Relaxed structures from a DFT study of an Al vacancy near the interface of pseudomorphic Al0.25Ga0.75N on GaN(0001)

They can include metastable forms and reference structures, such as a clean host or a free molecule. Learned potentials proposed many of the starting structures, and made any amorphous part.

A periodic cell (Al19Ga140N160, charge +1), relaxed in r2SCAN:
319
Lattice="12.7344 0 0 0 11.0283 0 0 0 25.7721" pbc="T T T"
N 6.366 7.196 0.412
N 4.795 10.063 0.632
N 7.938 10.063 0.632
N -0.001 1.819 0.706
N 3.183 1.803 0.659
N 6.366 1.801 0.699
N 9.549 1.804 0.659
N 4.775 4.523 0.729
N 7.957 4.523 0.729
N 1.592 4.572 0.715
N 11.141 4.572 0.715
N -0.001 7.331 0.66
N 3.195 7.326 0.711
N 9.537 7.326 0.711
N 1.599 10.083 0.697
N 11.133 10.083 0.697
Ga 6.366 9.117 1.224
Ga 1.594 0.897 1.334
Ga 4.774 0.881 1.314
Ga 7.958 0.881 1.314
Ga 11.138 0.897 1.334
Ga 3.17 3.626 1.349
Ga 9.563 3.626 1.349
Ga 1.583 6.413 1.336
Ga 4.765 6.36 1.294
Ga 7.967 6.36 1.294
Ga 11.15 6.413 1.336
Ga -0.001 9.165 1.329
Ga 3.194 9.171 1.324
Ga 9.538 9.171 1.324
Ga 6.366 3.618 1.374
Ga -0.001 3.655 1.352
N 4.788 6.405 3.243
N 7.944 6.405 3.243
N 6.366 9.126 3.196
N 1.592 0.896 3.284
N 4.774 0.881 3.267
N 7.958 0.881 3.267
N 11.14 0.896 3.284
N 3.181 3.644 3.294
N 6.366 3.638 3.308
N 9.551 3.644 3.294
N -0.001 3.653 3.298
N 1.591 6.411 3.284
N 11.141 6.411 3.284
N -0.001 9.166 3.279
N 3.187 9.167 3.27
N 9.546 9.167 3.27
Ga -0.001 1.814 3.931
Ga 3.186 1.804 3.93
Ga 6.366 1.796 3.926
Ga 9.547 1.804 3.93
Ga 1.591 4.572 3.933
Ga 4.774 4.567 3.924
Ga 7.959 4.567 3.924
Ga 11.142 4.572 3.933
Ga -0.001 7.332 3.931
Ga 3.189 7.328 3.909
Ga 6.366 7.319 3.917
Ga 9.543 7.328 3.909
Ga 1.592 10.086 3.922
Ga 4.786 10.069 3.898
Ga 7.947 10.069 3.898
Ga 11.14 10.086 3.922
N -0.001 1.819 5.882
N 3.186 1.815 5.88
N 6.366 1.814 5.875
N 9.546 1.815 5.88
N 1.592 4.577 5.883
N 4.774 4.579 5.874
N 7.958 4.579 5.874
N 11.141 4.577 5.883
N -0.001 7.334 5.88
N 3.188 7.332 5.863
N 6.366 7.332 5.864
N 9.545 7.332 5.863
N 1.593 10.089 5.874
N 4.782 10.084 5.855
N 7.95 10.084 5.855
N 11.139 10.089 5.874
Ga 1.591 0.899 6.521
Ga 4.776 0.893 6.516
Ga 7.956 0.893 6.516
Ga 11.141 0.899 6.521
Ga -0.001 3.658 6.525
Ga 3.184 3.657 6.52
Ga 6.366 3.656 6.516
Ga 9.549 3.657 6.52
Ga 1.593 6.417 6.518
Ga 4.774 6.415 6.518
Ga 7.958 6.415 6.518
Ga 11.139 6.417 6.518
Ga -0.001 9.173 6.519
Ga 3.187 9.171 6.511
Ga 6.366 9.169 6.516
Ga 9.545 9.171 6.511
N 1.591 0.908 8.474
N 4.775 0.905 8.469
N 7.957 0.905 8.469
N 11.141 0.908 8.474
N -0.001 3.666 8.479
N 3.184 3.665 8.473
N 6.366 3.665 8.471
N 9.549 3.666 8.473
N 1.592 6.424 8.471
N 4.775 6.423 8.47
N 7.957 6.423 8.47
N 11.14 6.424 8.471
N -0.001 9.181 8.472
N 3.185 9.18 8.468
N 6.366 9.178 8.468
N 9.547 9.18 8.468
Ga -0.001 1.827 9.116
Ga 3.184 1.827 9.112
Ga 6.366 1.826 9.112
Ga 9.549 1.827 9.112
Ga 1.593 4.587 9.115
Ga 4.774 4.586 9.114
Ga 7.958 4.586 9.114
Ga 11.139 4.587 9.115
Ga -0.001 7.343 9.112
Ga 3.183 7.342 9.114
Ga 6.366 7.342 9.113
Ga 9.549 7.342 9.114
Ga 1.591 10.1 9.113
Ga 4.776 10.099 9.114
Ga 7.957 10.099 9.114
Ga 11.141 10.1 9.113
N -0.001 1.834 11.073
N 3.183 1.837 11.066
N 6.366 1.835 11.069
N 9.549 1.837 11.066
N 1.593 4.596 11.072
N 4.773 4.596 11.07
N 7.96 4.596 11.07
N 11.139 4.596 11.072
N 3.183 7.349 11.07
N 9.549 7.349 11.07
N -0.001 7.351 11.066
N 6.366 7.351 11.066
N 1.589 10.109 11.07
N 4.777 10.109 11.07
N 7.955 10.109 11.07
N 11.143 10.109 11.07
Ga 1.593 0.919 11.712
Ga 4.773 0.92 11.712
Ga 7.959 0.92 11.712
Ga 11.139 0.919 11.712
Ga -0.001 3.677 11.701
Ga 3.183 3.675 11.712
Ga 6.366 3.676 11.701
Ga 9.549 3.675 11.712
Ga 1.589 6.435 11.713
Ga 4.776 6.434 11.713
Ga 7.956 6.434 11.713
Ga 11.143 6.435 11.713
Ga -0.001 9.188 11.712
Ga 3.182 9.189 11.702
Ga 6.366 9.188 11.713
Ga 9.55 9.189 11.702
N 1.622 0.945 13.675
N 4.743 0.946 13.675
N 7.988 0.946 13.675
N 11.11 0.944 13.675
N 3.183 3.651 13.675
N 6.366 3.686 13.652
N 9.549 3.651 13.675
N 12.733 3.686 13.652
N 1.56 6.46 13.677
N 4.806 6.46 13.675
N 7.926 6.46 13.675
N 11.172 6.46 13.677
N 3.182 9.197 13.652
N 6.366 9.163 13.676
N 9.549 9.197 13.652
N 12.733 9.162 13.676
Ga -0.001 1.847 14.289
Al 3.182 1.849 14.278
Ga 6.366 1.85 14.291
Al 9.55 1.849 14.278
Ga 1.591 4.605 14.292
Ga 4.775 4.606 14.293
Ga 7.957 4.606 14.293
Ga 11.141 4.605 14.292
Al -0.001 7.361 14.282
Ga 3.184 7.361 14.294
Al 6.366 7.362 14.28
Ga 9.549 7.361 14.294
Ga 1.591 10.117 14.292
Ga 4.773 10.118 14.29
Ga 7.959 10.118 14.29
Ga 11.14 10.117 14.292
N 3.182 1.859 16.176
N 9.55 1.859 16.176
N -0.001 7.367 16.182
N 6.366 7.371 16.179
N -0.001 1.891 16.25
N 6.366 1.896 16.253
N 1.561 4.596 16.255
N 4.806 4.6 16.256
N 7.925 4.6 16.256
N 11.171 4.596 16.255
N 3.185 7.403 16.258
N 9.547 7.403 16.258
N 1.623 10.106 16.254
N 4.742 10.109 16.252
N 7.99 10.109 16.252
N 11.109 10.106 16.254
Ga 1.597 0.94 16.849
Ga 4.767 0.942 16.847
Ga 7.965 0.942 16.847
Ga 11.135 0.94 16.849
Al 12.733 3.694 16.849
Ga 6.366 9.203 16.848
Ga 3.185 3.691 16.855
Al 6.366 3.7 16.854
Ga 9.547 3.691 16.855
Ga 1.587 6.455 16.86
Ga 4.785 6.458 16.863
Ga 7.947 6.458 16.863
Ga 11.145 6.455 16.86
Al 3.183 9.205 16.854
Al 9.548 9.205 16.854
Ga 12.733 9.199 16.855
N 12.733 3.7 18.745
N 1.625 0.961 18.812
N 4.74 0.966 18.809
N 7.992 0.966 18.809
N 11.107 0.96 18.812
N 3.19 3.672 18.82
N 6.366 3.712 18.755
N 9.542 3.672 18.82
N 1.564 6.479 18.827
N 4.821 6.487 18.835
N 7.911 6.487 18.835
N 11.168 6.479 18.828
N 3.187 9.207 18.756
N 6.366 9.187 18.81
N 9.545 9.207 18.756
N 12.733 9.173 18.819
Ga -0.001 1.866 19.41
Al 3.182 1.868 19.407
Ga 6.366 1.874 19.401
Al 9.55 1.868 19.407
Ga 1.585 4.615 19.417
Ga 4.783 4.63 19.431
Ga 7.949 4.63 19.431
Ga 11.147 4.615 19.417
Al -0.001 7.373 19.422
Ga 3.193 7.377 19.433
Al 6.366 7.409 19.439
Ga 9.539 7.376 19.433
Ga 1.598 10.128 19.412
Ga 4.773 10.136 19.409
Ga 7.958 10.136 19.409
Ga 11.134 10.128 19.412
N 3.178 1.88 21.298
N 9.554 1.88 21.298
N -0.001 7.368 21.319
N -0.001 1.897 21.371
N 6.366 1.914 21.358
N 1.558 4.601 21.38
N 4.818 4.636 21.411
N 7.914 4.636 21.411
N 11.174 4.602 21.38
N 3.216 7.4 21.417
N 9.516 7.4 21.417
N 6.366 7.469 21.362
N 1.63 10.107 21.377
N 4.74 10.137 21.373
N 7.992 10.138 21.373
N 11.102 10.106 21.377
Ga 1.599 0.946 21.965
Ga 11.133 0.946 21.965
Ga 4.762 0.974 21.956
Ga 7.97 0.974 21.956
Ga 3.185 3.706 21.977
Al 6.366 3.699 21.982
Ga 9.547 3.706 21.978
Al 12.733 3.697 21.977
Ga 1.596 6.457 21.984
Ga 4.847 6.494 22.026
Ga 7.885 6.494 22.026
Ga 11.136 6.457 21.984
Ga -0.001 9.204 21.972
Al 3.195 9.214 21.969
Al 9.537 9.214 21.969
Ga 6.366 9.305 22.078
N 1.629 0.947 23.922
N 11.102 0.947 23.922
N 4.733 0.974 23.908
N 7.999 0.975 23.909
N 6.366 3.644 23.867
N 3.197 3.664 23.936
N 9.534 3.665 23.936
N 12.733 3.694 23.872
N 1.611 6.476 23.945
N 11.121 6.476 23.945
N -0.001 9.159 23.929
N 3.249 9.197 23.86
N 9.483 9.196 23.86
N 5.069 6.461 24.076
N 7.662 6.461 24.076
Ga 4.871 10.132 24.443
Ga 7.861 10.132 24.442
Ga -0.001 1.847 24.529
Al 3.179 1.847 24.538
Ga 6.366 1.83 24.524
Al 9.553 1.847 24.538
Ga 1.594 4.603 24.541
Ga 11.138 4.604 24.541
Al -0.001 7.36 24.54
Ga 1.614 10.113 24.524
Ga 11.118 10.113 24.524
Ga 4.82 4.543 24.571
Ga 7.912 4.543 24.572
N 6.367 7.156 24.613
Ga 3.259 7.392 24.56
Ga 9.474 7.391 24.56

A periodic cell (Al19Ga140N160, charge +1), relaxed in r2SCAN:
319
Lattice="12.7344 0 0 0 11.0283 0 0 0 25.7721" pbc="T T T"
N 6.197 7.279 0.467
N 3.156 1.829 0.67
N 6.353 1.817 0.706
N 9.541 1.81 0.666
N 12.718 1.836 0.712
N 7.94 4.534 0.691
N 1.573 4.594 0.736
N 11.128 4.588 0.705
N 9.507 7.343 0.692
N 12.698 7.352 0.671
N 1.566 10.106 0.715
N 4.71 10.12 0.699
N 7.927 10.07 0.696
N 11.117 10.094 0.709
N 4.742 4.528 0.79
N 3.096 7.36 0.807
Ga 1.567 0.916 1.348
Ga 4.749 0.925 1.341
Ga 7.954 0.892 1.325
Ga 11.124 0.904 1.338
Ga 9.548 3.64 1.329
Ga 7.947 6.359 1.252
Ga 11.105 6.427 1.327
Ga 6.296 9.224 1.278
Ga 9.523 9.172 1.336
Ga 12.703 9.183 1.346
Ga 3.118 3.617 1.386
Ga 6.387 3.627 1.389
Ga 12.703 3.666 1.355
Ga 1.489 6.419 1.39
Ga 3.146 9.231 1.403
Ga 4.548 6.306 1.451
N 7.912 6.425 3.225
N 6.335 9.162 3.241
N 1.573 0.912 3.299
N 4.754 0.91 3.295
N 7.94 0.903 3.283
N 11.123 0.909 3.292
N 3.156 3.659 3.323
N 6.35 3.657 3.319
N 9.531 3.662 3.285
N 12.713 3.667 3.304
N 1.555 6.422 3.327
N 4.741 6.416 3.325
N 11.115 6.424 3.285
N 3.156 9.188 3.331
N 9.529 9.178 3.288
N 12.713 9.179 3.298
Ga 6.355 1.813 3.943
Ga 9.531 1.825 3.932
Ga 12.71 1.829 3.94
Ga 7.946 4.59 3.924
Ga 11.118 4.586 3.933
Ga 6.354 7.345 3.926
Ga 9.516 7.339 3.907
Ga 4.762 10.1 3.938
Ga 7.935 10.09 3.911
Ga 11.117 10.1 3.933
Ga 3.162 1.816 3.958
Ga 1.561 4.58 3.962
Ga 4.757 4.555 3.967
Ga 12.693 7.348 3.953
Ga 3.135 7.357 3.97
Ga 1.556 10.108 3.954
N 3.169 1.827 5.901
N 6.353 1.827 5.89
N 9.533 1.829 5.883
N 12.719 1.831 5.89
N 1.575 4.587 5.904
N 4.76 4.585 5.901
N 7.944 4.592 5.875
N 11.126 4.588 5.884
N 3.164 7.345 5.904
N 6.349 7.343 5.871
N 9.526 7.34 5.865
N 12.712 7.346 5.897
N 1.573 10.103 5.899
N 4.764 10.1 5.885
N 7.937 10.097 5.867
N 11.124 10.101 5.884
Ga 1.573 0.913 6.538
Ga 4.764 0.909 6.535
Ga 7.946 0.905 6.522
Ga 11.125 0.911 6.526
Ga 3.166 3.666 6.542
Ga 6.36 3.666 6.53
Ga 9.535 3.668 6.522
Ga 12.713 3.667 6.535
Ga 1.568 6.425 6.541
Ga 4.761 6.426 6.534
Ga 7.943 6.426 6.524
Ga 11.117 6.425 6.524
Ga 3.168 9.188 6.536
Ga 6.354 9.181 6.526
Ga 9.531 9.179 6.514
Ga 12.713 9.185 6.535
N 1.582 0.915 8.485
N 4.768 0.913 8.482
N 7.95 0.911 8.473
N 11.133 0.914 8.476
N 3.175 3.672 8.487
N 6.36 3.671 8.48
N 9.54 3.672 8.473
N 12.724 3.672 8.485
N 1.582 6.429 8.486
N 4.767 6.429 8.48
N 7.948 6.429 8.473
N 11.13 6.429 8.475
N 3.175 9.187 8.485
N 6.358 9.184 8.475
N 9.54 9.184 8.47
N 12.724 9.187 8.482
Ga 3.176 1.833 9.122
Ga 6.362 1.831 9.118
Ga 9.542 1.834 9.112
Ga 12.724 1.832 9.121
Ga 1.583 4.591 9.125
Ga 4.768 4.591 9.122
Ga 7.953 4.592 9.118
Ga 11.131 4.592 9.117
Ga 3.175 7.347 9.123
Ga 6.36 7.348 9.118
Ga 9.541 7.348 9.116
Ga 12.722 7.348 9.118
Ga 1.581 10.106 9.123
Ga 4.77 10.105 9.122
Ga 7.95 10.104 9.115
Ga 11.132 10.106 9.115
N 3.183 1.838 11.07
N 6.367 1.835 11.07
N 9.55 1.838 11.062
N 12.733 1.835 11.073
N 1.593 4.596 11.076
N 4.773 4.597 11.074
N 7.96 4.596 11.07
N 11.139 4.596 11.069
N 3.183 7.349 11.075
N 9.549 7.349 11.068
N 6.366 7.351 11.067
N 12.733 7.351 11.067
N 1.589 10.11 11.075
N 4.777 10.109 11.074
N 7.955 10.109 11.068
N 11.143 10.11 11.068
Ga 1.592 0.92 11.713
Ga 4.774 0.92 11.71
Ga 7.961 0.92 11.707
Ga 11.14 0.919 11.709
Ga 3.184 3.674 11.714
Ga 6.367 3.676 11.7
Ga 9.551 3.673 11.708
Ga 12.732 3.676 11.7
Ga 1.589 6.434 11.713
Ga 4.777 6.434 11.714
Ga 7.957 6.434 11.71
Ga 11.143 6.433 11.709
Ga 3.183 9.19 11.703
Ga 6.368 9.188 11.711
Ga 9.55 9.19 11.696
Ga 12.732 9.188 11.71
N 0.006 3.679 13.646
N 6.372 3.68 13.647
N 9.559 9.194 13.641
N 1.629 0.941 13.67
N 4.75 0.94 13.668
N 7.997 0.941 13.664
N 11.119 0.94 13.667
N 3.191 3.645 13.674
N 9.559 3.643 13.666
N 1.569 6.455 13.673
N 4.813 6.454 13.674
N 7.935 6.455 13.669
N 11.182 6.454 13.666
N 0.006 9.158 13.668
N 3.189 9.192 13.65
N 6.374 9.157 13.67
Ga 0.006 1.842 14.286
Al 3.191 1.841 14.272
Ga 6.375 1.84 14.28
Al 9.559 1.841 14.269
Ga 1.597 4.598 14.283
Ga 4.784 4.599 14.287
Ga 7.969 4.597 14.279
Ga 11.15 4.599 14.284
Al 0.007 7.357 14.27
Ga 3.192 7.356 14.288
Al 6.376 7.356 14.273
Ga 9.561 7.357 14.279
Ga 1.597 10.114 14.284
Ga 4.782 10.114 14.281
Ga 7.969 10.114 14.278
Ga 11.15 10.113 14.282
N 3.195 1.845 16.167
N 9.567 1.844 16.162
N 0.014 1.882 16.243
N 6.381 1.878 16.235
N 1.573 4.584 16.242
N 7.945 4.581 16.235
N 11.19 4.584 16.24
N 0.015 7.36 16.165
N 6.381 7.358 16.172
N 9.57 7.395 16.233
N 1.634 10.1 16.241
N 4.757 10.102 16.237
N 8.007 10.1 16.232
N 11.128 10.098 16.237
N 4.82 4.586 16.253
N 3.2 7.394 16.254
Ga 1.609 0.931 16.845
Ga 4.784 0.933 16.842
Ga 7.982 0.93 16.838
Ga 11.151 0.928 16.843
Al 0.013 3.683 16.843
Ga 3.191 3.673 16.836
Al 6.389 3.678 16.829
Ga 9.569 3.674 16.84
Ga 1.593 6.441 16.837
Ga 4.8 6.446 16.845
Ga 7.979 6.439 16.83
Ga 11.165 6.443 16.843
Ga 0.013 9.191 16.845
Al 3.196 9.206 16.831
Ga 6.385 9.2 16.83
Al 9.568 9.198 16.833
N 0.024 3.688 18.738
N 6.395 3.676 18.722
N 3.198 9.212 18.725
N 9.574 9.2 18.72
N 11.131 0.947 18.8
N 1.643 0.951 18.807
N 4.76 0.953 18.8
N 8.014 0.95 18.793
N 3.196 3.645 18.803
N 9.577 3.646 18.795
N 1.574 6.459 18.803
N 4.835 6.465 18.846
N 7.963 6.457 18.782
N 11.204 6.46 18.799
N 0.021 9.16 18.805
N 6.39 9.177 18.783
Al 3.201 1.845 19.409
Ga 6.394 1.844 19.405
Al 9.573 1.847 19.402
Ga 0.015 1.856 19.407
Ga 1.602 4.601 19.413
Ga 4.807 4.561 19.351
Ga 7.984 4.599 19.4
Ga 11.167 4.603 19.409
Al 0.017 7.363 19.411
Ga 3.173 7.392 19.354
Al 6.44 7.389 19.361
Ga 9.583 7.371 19.401
Ga 1.609 10.123 19.406
Ga 4.793 10.122 19.4
Ga 7.995 10.12 19.4
Ga 11.154 10.115 19.404
N 9.576 1.843 21.288
N 3.206 1.869 21.305
N 7.949 4.571 21.342
N 0.044 7.362 21.306
N 6.437 7.385 21.267
N 9.59 7.405 21.342
N 4.752 10.108 21.344
N 8.023 10.099 21.342
N 0.022 1.894 21.368
N 6.388 1.883 21.364
N 1.593 4.599 21.384
N 4.839 4.583 21.367
N 11.203 4.588 21.366
N 3.212 7.411 21.37
N 1.647 10.106 21.369
N 11.138 10.101 21.362
Ga 4.839 6.464 21.527
Ga 1.616 0.944 21.962
Ga 4.792 0.933 21.97
Ga 7.994 0.919 21.968
Ga 11.155 0.931 21.966
Al 0.023 3.693 21.975
Ga 3.208 3.69 21.983
Al 6.415 3.679 21.961
Ga 9.576 3.672 21.969
Ga 8.003 6.433 22.013
Ga 11.17 6.45 21.973
Ga 1.617 6.452 21.987
Ga 0.019 9.197 21.969
Al 3.212 9.225 21.965
Ga 6.391 9.212 22.007
Al 9.572 9.196 21.959
N 8.032 0.949 23.923
N 11.141 0.933 23.926
N 1.643 0.978 23.924
N 4.732 0.998 23.926
N 9.612 3.597 23.922
N 0.051 3.701 23.872
N 6.412 3.67 23.858
N 8.11 6.346 23.868
N 11.255 6.462 23.924
N 0.027 9.165 23.931
N 3.192 9.239 23.863
N 9.574 9.192 23.852
N 6.353 9.328 23.868
N 3.251 3.716 23.956
N 1.671 6.495 23.961
Ga 6.404 1.804 24.516
Al 9.58 1.824 24.534
Ga 0.005 1.863 24.529
Al 3.194 1.863 24.545
Ga 8.022 4.604 24.497
Ga 11.164 4.606 24.514
Ga 9.549 7.345 24.49
Al 0.026 7.374 24.545
Ga 4.81 10.143 24.506
Ga 7.951 10.07 24.493
Ga 11.141 10.103 24.523
Ga 1.584 10.158 24.533
Ga 1.619 4.624 24.56
Ga 4.903 4.444 24.668
Ga 3.134 7.547 24.688
N 5.542 6.945 25.189

A periodic cell (Al19Ga140N160, charge +1), relaxed in r2SCAN:
319
Lattice="12.7344 0 0 0 11.0283 0 0 0 25.7721" pbc="T T T"
N -0.001 1.842 0.715
N 3.177 1.837 0.673
N 6.366 1.839 0.715
N 9.556 1.839 0.673
N 1.588 4.597 0.713
N 4.771 4.585 0.717
N 7.957 4.586 0.717
N 11.144 4.598 0.712
N 0 7.358 0.674
N 3.172 7.361 0.721
N 9.561 7.361 0.717
N 1.592 10.11 0.717
N 4.765 10.118 0.724
N 7.97 10.118 0.723
N 11.143 10.111 0.716
N 6.365 7.364 0.905
Ga 1.593 0.923 1.345
Ga 4.766 0.931 1.345
Ga 7.967 0.932 1.345
Ga 11.141 0.923 1.345
Ga 3.175 3.668 1.342
Ga 9.556 3.67 1.341
Ga 1.58 6.436 1.344
Ga 4.763 6.428 1.319
Ga 7.971 6.429 1.315
Ga 11.154 6.437 1.343
Ga 0 9.189 1.346
Ga 6.367 9.211 1.332
Ga -0.001 3.677 1.351
Ga 6.364 3.675 1.354
Ga 3.179 9.195 1.361
Ga 9.556 9.195 1.358
N 1.591 0.922 3.299
N 4.77 0.926 3.299
N 7.962 0.927 3.299
N 11.141 0.922 3.298
N 3.179 3.675 3.296
N 6.365 3.677 3.304
N 9.552 3.676 3.296
N 12.733 3.679 3.302
N 1.586 6.436 3.297
N 4.768 6.432 3.303
N 7.963 6.433 3.3
N 11.145 6.436 3.296
N -0.001 9.191 3.299
N 3.181 9.194 3.31
N 6.366 9.205 3.312
N 9.552 9.194 3.307
Ga -0.001 1.841 3.937
Ga 3.179 1.841 3.94
Ga 6.366 1.837 3.937
Ga 9.553 1.841 3.94
Ga 1.589 4.597 3.936
Ga 4.77 4.59 3.933
Ga 7.96 4.59 3.932
Ga 11.142 4.598 3.935
Ga -0.001 7.355 3.94
Ga 3.175 7.355 3.935
Ga 6.366 7.356 3.921
Ga 9.557 7.356 3.934
Ga 1.587 10.114 3.939
Ga 4.769 10.119 3.939
Ga 7.964 10.119 3.938
Ga 11.146 10.114 3.938
N -0.001 1.84 5.889
N 3.183 1.84 5.892
N 6.367 1.84 5.89
N 9.551 1.84 5.891
N 1.591 4.597 5.889
N 4.774 4.598 5.888
N 7.959 4.598 5.886
N 11.142 4.597 5.888
N -0.001 7.354 5.891
N 3.183 7.353 5.889
N 6.367 7.354 5.882
N 9.55 7.354 5.888
N 1.591 10.111 5.891
N 4.775 10.112 5.892
N 7.959 10.112 5.891
N 11.143 10.111 5.89
Ga 1.59 0.921 6.529
Ga 4.774 0.923 6.529
Ga 7.959 0.923 6.529
Ga 11.143 0.921 6.529
Ga -0.001 3.677 6.528
Ga 3.18 3.678 6.528
Ga 6.367 3.678 6.526
Ga 9.553 3.678 6.527
Ga 1.59 6.433 6.528
Ga 4.775 6.435 6.525
Ga 7.958 6.435 6.525
Ga 11.143 6.433 6.527
Ga -0.001 9.192 6.529
Ga 3.181 9.192 6.528
Ga 6.367 9.192 6.526
Ga 9.552 9.192 6.528
N 1.591 0.92 8.48
N 4.775 0.919 8.48
N 7.958 0.919 8.48
N 11.142 0.92 8.48
N -0.001 3.677 8.482
N 3.184 3.677 8.479
N 6.367 3.678 8.48
N 9.55 3.677 8.479
N 1.592 6.434 8.479
N 4.776 6.434 8.477
N 7.958 6.434 8.477
N 11.141 6.434 8.479
N -0.001 9.191 8.48
N 3.184 9.19 8.482
N 6.367 9.19 8.478
N 9.55 9.19 8.481
Ga 0 1.837 9.12
Ga 3.183 1.838 9.117
Ga 6.367 1.837 9.118
Ga 9.551 1.839 9.117
Ga 1.592 4.596 9.119
Ga 4.774 4.596 9.118
Ga 7.96 4.596 9.118
Ga 11.141 4.596 9.119
Ga 0 7.353 9.117
Ga 3.183 7.351 9.119
Ga 6.367 7.352 9.117
Ga 9.55 7.351 9.119
Ga 1.59 10.111 9.119
Ga 4.777 10.11 9.119
Ga 7.958 10.11 9.119
Ga 11.144 10.111 9.119
N 0.001 1.835 11.072
N 3.184 1.838 11.067
N 6.368 1.835 11.071
N 9.551 1.838 11.067
N 1.595 4.596 11.072
N 4.774 4.596 11.072
N 7.961 4.596 11.072
N 11.14 4.596 11.072
N 3.185 7.349 11.072
N 9.551 7.349 11.072
N 0.001 7.351 11.067
N 6.368 7.351 11.067
N 1.591 10.11 11.072
N 4.778 10.11 11.072
N 7.957 10.11 11.072
N 11.145 10.11 11.072
Ga 1.593 0.919 11.712
Ga 4.774 0.919 11.711
Ga 7.961 0.919 11.711
Ga 11.142 0.919 11.712
Ga 0 3.675 11.701
Ga 3.184 3.673 11.712
Ga 6.367 3.675 11.701
Ga 9.551 3.674 11.712
Ga 1.59 6.433 11.712
Ga 4.777 6.433 11.712
Ga 7.958 6.433 11.712
Ga 11.144 6.433 11.712
Ga 0 9.187 11.712
Ga 3.184 9.189 11.701
Ga 6.368 9.188 11.712
Ga 9.551 9.189 11.701
N 0 3.674 13.647
N 6.368 3.674 13.647
N 3.184 9.188 13.647
N 9.551 9.188 13.647
N 1.623 0.935 13.67
N 4.745 0.934 13.67
N 7.991 0.934 13.669
N 11.112 0.935 13.67
N 3.184 3.638 13.67
N 9.551 3.638 13.67
N 1.562 6.449 13.67
N 4.807 6.449 13.67
N 7.929 6.449 13.67
N 11.174 6.449 13.67
N 0.001 9.152 13.67
N 6.368 9.152 13.67
Ga 0.001 1.836 14.287
Al 3.184 1.835 14.274
Ga 6.368 1.835 14.285
Al 9.552 1.835 14.274
Ga 1.592 4.592 14.287
Ga 4.776 4.592 14.286
Ga 7.96 4.592 14.286
Ga 11.144 4.593 14.287
Ga 3.184 7.35 14.286
Al 6.368 7.349 14.273
Ga 9.552 7.35 14.286
Al 0.001 7.35 14.274
Ga 1.593 10.107 14.286
Ga 4.776 10.106 14.286
Ga 7.96 10.107 14.286
Ga 11.143 10.107 14.286
N 3.185 1.834 16.168
N 9.552 1.834 16.168
N 0.001 1.871 16.244
N 6.368 1.868 16.241
N 1.562 4.573 16.243
N 4.807 4.573 16.242
N 7.929 4.573 16.243
N 11.175 4.574 16.243
N 0.002 7.349 16.168
N 6.369 7.348 16.167
N 3.185 7.384 16.243
N 9.552 7.384 16.243
N 1.624 10.089 16.242
N 4.746 10.088 16.242
N 7.991 10.088 16.242
N 11.114 10.089 16.242
Ga 1.599 0.919 16.846
Ga 4.771 0.918 16.845
Ga 7.966 0.919 16.845
Ga 11.138 0.919 16.846
Al 0.001 3.673 16.843
Ga 3.184 3.665 16.845
Al 6.368 3.67 16.839
Ga 9.553 3.665 16.845
Ga 1.586 6.433 16.845
Ga 4.783 6.432 16.844
Ga 7.954 6.433 16.843
Ga 11.151 6.433 16.845
Ga 0.001 9.18 16.846
Al 3.184 9.187 16.839
Ga 6.368 9.179 16.843
Al 9.553 9.187 16.839
N 0.001 3.673 18.736
N 6.368 3.667 18.73
N 3.184 9.187 18.732
N 9.553 9.188 18.731
N 1.625 0.934 18.805
N 4.744 0.932 18.805
N 7.993 0.933 18.804
N 11.111 0.935 18.805
N 3.183 3.632 18.803
N 9.553 3.633 18.803
N 1.56 6.447 18.803
N 4.809 6.447 18.803
N 7.928 6.447 18.803
N 11.178 6.448 18.803
N 0.002 9.149 18.804
N 6.369 9.146 18.804
Ga 0.002 1.841 19.407
Al 3.185 1.832 19.406
Ga 6.368 1.837 19.408
Al 9.552 1.833 19.406
Ga 1.588 4.588 19.407
Ga 4.783 4.583 19.4
Ga 7.953 4.583 19.399
Ga 11.149 4.588 19.407
Al 0.002 7.349 19.404
Al 6.368 7.345 19.399
Ga 3.184 7.356 19.4
Ga 9.554 7.356 19.399
Ga 1.599 10.102 19.407
Ga 4.771 10.099 19.402
Ga 7.967 10.1 19.401
Ga 11.14 10.103 19.406
N 3.185 1.831 21.298
N 9.551 1.833 21.298
N 6.37 7.342 21.302
N 0.003 7.351 21.296
N 0.002 1.875 21.368
N 6.368 1.863 21.37
N 1.561 4.574 21.369
N 4.812 4.562 21.355
N 7.923 4.562 21.355
N 11.174 4.574 21.369
N 3.182 7.391 21.356
N 9.559 7.393 21.355
N 1.626 10.088 21.367
N 4.741 10.082 21.362
N 7.999 10.084 21.361
N 11.115 10.09 21.367
Ga 1.598 0.92 21.969
Ga 4.769 0.912 21.971
Ga 7.967 0.913 21.97
Ga 11.139 0.922 21.969
Al 0.001 3.675 21.97
Ga 3.186 3.663 21.969
Al 6.366 3.665 21.966
Ga 9.548 3.666 21.968
Ga 1.59 6.434 21.967
Ga 4.783 6.427 21.97
Ga 7.957 6.429 21.967
Ga 11.15 6.436 21.966
Ga 0.003 9.181 21.968
Al 3.183 9.186 21.971
Ga 6.371 9.166 21.977
Al 9.557 9.188 21.967
N 1.618 0.934 23.929
N 4.73 0.948 23.931
N 11.114 0.938 23.929
N 8.005 0.954 23.93
N 3.161 3.609 23.928
N 9.561 3.623 23.927
N 6.362 3.664 23.866
N 12.733 3.676 23.867
N 4.596 6.326 23.858
N 8.139 6.33 23.856
N 1.541 6.45 23.927
N 11.203 6.452 23.926
N 0.001 9.154 23.929
N 3.177 9.193 23.869
N 9.561 9.195 23.867
N 6.372 9.377 23.871
Ga 0 1.843 24.534
Al 3.168 1.826 24.549
Ga 6.364 1.83 24.533
Ga 1.586 4.593 24.532
Ga 4.773 4.57 24.539
Ga 7.943 4.574 24.542
Ga 11.145 4.595 24.531
Ga 3.183 7.374 24.548
Ga 9.557 7.372 24.543
Ga 1.591 10.109 24.535
Ga 4.756 10.103 24.548
Ga 7.981 10.108 24.547
Ga 11.146 10.111 24.534
Al 9.563 1.831 24.55
Al 0.003 7.37 24.552
